thermal ALD of Rh on Rh(211) using CpRh(C2H4)2 followed by NH₃, doses: 10 Pa for 2 s then 100 Pa for 10 s, with 5 s purges
functional: a mean-field microkinetic model on RPBE//rev-vdW-DF2 (worse than guessing on published processes)
remark: this model missed its lab check; every site acts as a step edge in the model; the precursor already loosens a ligand as it lands; the model has no sink for the precursor's carbon, so any that stays limits growth; self-limited growth
net Rh growth per cycle at 300 °C: 0.23 atoms/nm²
net Rh growth per cycle at 400 °C: 0.38 atoms/nm²